Simulation summary

| Crystal | Symmetry | Theory | Result |
|---|---|---|---|
| CuGeTa | P4/nmm | LDA | mean density of states in a window of roughly ±0.2 eV centred on EF 0.213 states/eV per atom |
| CCa₂N₂O | R3̄m | PBEsol | computed direct gap Eg,dir 3.829 eV |